ordered Hf$_{0.25}$Zr$_{0.75}$Se$_{2}$ in R$\bar{3}$m, #166 by CHGNet 0.3.0 (machine-learned potential) → volume 23.8 Å³ per atom
rhombohedral perovskite lanthanum gallate, starting from the R3c structure by DFT (PBE) → computed smallest direct gap 3.506 eV [experiment: LaGaO3 (orthorhombic perovskite, Pnma): band gap = 4.4 eV]
Zn$_{2}$CdS$_{3}$ in R3, #146, biaxial ε$_{∥}$ = +2%, (0001) plane by HSE06@PBE → computed band gap 2.57 eV
rock-salt SnTe in Fm-3m, -1% biaxial strain in the (001) plane by MACE-MPA-0 (machine-learned potential) → energy relative to the unstrained cell 2.184 meV/atom, mean in-plane stress, positive in tension -1.095 GPa
monoclinic hafnia in P2$_{1}$/c, #14, biaxial ε$_{∥}$ = +1.5%, (001) plane by DFT (PBEsol) → mean in-plane stress, positive in tension 6.233 GPa
Ge$_{3}$C$_{2}$ in Imm2, #44, at a pressure of 4 GPa by rev-vdW-DF2 → density of states within about 0.2 eV of the Fermi level 0.145 states/eV per atom
HfTi$_{2}$SrO$_{6}$ in P4/mmm, #123 by TPSS → density of states within about 0.2 eV of the Fermi level 0.451 states/eV per atom
Ti$_{2}$N$_{2}$O in Cmc2$_{1}$, #36, biaxial ε$_{∥}$ = -1.5%, (010) plane by GLLB-SC → mean electron effective mass 0.97 electron masses
Zr$_{2}$NbO$_{6}$ in I4/mmm, #139, biaxial ε$_{∥}$ = +2.4%, (110) plane by DFT (PBEsol) → density of states within about 0.2 eV of the Fermi level 0.538 states/eV per atom, energy relative to the unstrained cell 21.09 meV/atom, mean in-plane stress, positive in tension 13.06 GPa
YGaIn$_{4}$N$_{6}$ in Cm, #8 by PET-MAD-S 1.6 (machine-learned potential) (remark: without LO-TO splitting) → highest zone-center phonon frequency 618 cm⁻¹
Sn$_{2}$CoFe in P6/mmm, #191, biaxial ε$_{∥}$ = +1.2%, (0001) plane by DFT (PBE) → volume 17.9 Å³ per atom
Nb$_{2}$Ti$_{3}$C$_{2}$N$_{3}$ in Imm2, #44 by MACE-MPA-0 (machine-learned potential) → shear modulus (Hill average) 158.7 GPa, Young's modulus (Hill average) 400.4 GPa, Poisson's ratio (Hill average) 0.261, longitudinal speed of sound in a polycrystal 8.790 km/s, transverse speed of sound in a polycrystal 4.996 km/s, elastic Debye temperature 759.3 K